First-principles data

elementary step HCOOH* → CHOH* + O* on CH₂CHCH₂-covered Ru(0001) with 2.9 preadsorbed CH₂CHCH₂ per nm², supercell area of 1.02 nm² by rev-vdW-DF2 (remark: this method missed its lab check on clean surfaces' barriers) -> forward activation barrier from the adsorbed reactant 0.64 eV, transition-state destabilisation relative to the clean surface, both energies referenced to the gas (positive = less stable) 0.11 eV
surface reaction N₂O(ads) → NO(ads) + N(ads) on Cp-covered Mo(110) (2.3 Cp nm⁻²), supercell area of 1.75 nm² by r2SCAN+rVV10//rev-vdW-DF2 (remark: the same calculation in rev-vdW-DF2 missed its lab check on clean surfaces' barriers; an adsorbed state may be short-lived; it may split as it lands) -> forward activation barrier from the adsorbed reactant 0.48 eV
elementary step RhF₆* → RhF₅* + F* on C₂H₅-covered Rh(111) with 5.0 preadsorbed C₂H₅ per nm², supercell area of 1.01 nm² by rev-vdW-DF2 (remark: this method missed its lab check on clean surfaces' barriers) -> forward activation barrier from the adsorbed reactant 1.08 eV
Ir(CH₂CHCH₂)(ads) → Ir(CH₂CCH₂)(ads) + H(ads) on Ir(111) at a N precoverage of 5.8 nm⁻², supercell area of 1.03 nm² by optB88-vdW//rev-vdW-DF2 (remark: the same calculation in rev-vdW-DF2 missed its lab check on clean surfaces' barriers; the barrier may be too low, as DFT didn't follow the whole path; DFT didn't follow the whole path) -> forward activation barrier from the adsorbed reactant 1.62 eV, Ea,rev (from separately adsorbed products) 0.51 eV